Simulation summary

| Compound | Space group | System | Functional | Average nearest-neighbor distance [Å] | Average Hf-site bond length (8 nearest neighbors) [Å] |
|---|---|---|---|---|---|
| tetragonal HfZrSi | I4/mmm, No. 139 | constrained to the ZrTiSi lattice | r2SCAN meta-GGA | 2.694 | 2.719 |